First-principles data

L12 NdPt₃
functional: DFT-PBEsol
density of states N(E) averaged over approximately E_F ± 0.2 eV: 2.073 states/eV per atom
⟨v_F⟩: 1.235 10⁵ m/s
spin polarisation near the Fermi level: 75.73 %
maximum spin magnetic moment on a single atom: 2.693 Bohr magnetons

YNb (space group R-3m)
functional: DFT-PBE
density of states N(E) averaged over approximately E_F ± 0.2 eV: 1.317 states/eV per atom
⟨v_F⟩: 4.359 10⁵ m/s
energy relative to the Cm phase: 190.8 meV/atom